Computed values

| Crystal | System | Method | Remark | Result |
|---|---|---|---|---|
| bare Ir(111) | W atom (in Cl4W; bonded to 4 Cl, and to 2 Ir of the surface) of the adsorbed product of the step WCl5 → WCl4* + Cl*, coverage 0.98 per nm² | r2SCAN+rVV10 | the product may have lower forms | shortest bond length W-Cl 2.28 Å; longest bond length W-Cl 2.42 Å; shortest bond length W-Ir (to the surface) 2.34 Å; longest bond length W-Ir (to the surface) 2.77 Å; height above the adsorbate-free surface's top heavy atom 2.2 Å |
| pristine C54 TiSi2(001) | W atom (in Cl4W; bonded to 4 Cl, and to 2 Si and 2 Ti of the surface) of reacted WCl5 (split into Cl4W (on Si and Ti) and Cl (on Ti)), coverage 0.64 per nm² | r2SCAN+rVV10 | the thin slab distorts; the surface is metastable, as it has a lower form; other products may be lower | shortest bond length W-Cl 2.40 Å; longest bond length W-Cl 2.50 Å; shortest bond length W-Si (to the surface) 2.45 Å; longest bond length W-Si (to the surface) 2.46 Å; bond length W-Ti (to the surface) 3.05 Å; height above the adsorbate-free surface's top heavy atom 1.9 Å |